Simulation summary

* Sn$_6$Fe$_6$Sc (P6/mmm, No. 191): DFT (r2SCAN) magnetic moment 0.0 Bohr magnetons per atom
* BiTlPo$_2$ (Fd$\bar{3}$m, No. 227): r²SCAN+rVV10 magnetic moment 0.0 Bohr magnetons per atom
* NiMnLiSi (P4/nmm, No. 129): DFT (r2SCAN) magnetic moment 0.0 Bohr magnetons per atom
* Na2AgHgF7 (Imma): DFT (r2SCAN) magnetic moment 0.0 Bohr magnetons per atom
* CrGeNbO6 (P42nm): r²SCAN+U magnetic moment 0.0 Bohr magnetons per atom
* NH$_4$HPCl$_3$ (P$\bar{1}$, No. 2): r²SCAN+D4 magnetic moment 0.0 Bohr magnetons per atom
* SrBaLi$_2$H$_6$ (Fm$\bar{3}$m, No. 225): DFT (r2SCAN) magnetic moment 0.0 Bohr magnetons per atom
* Ru$_2$TiHf (P4/mmm, No. 123): DFT (r2SCAN) magnetic moment 0.0 Bohr magnetons per atom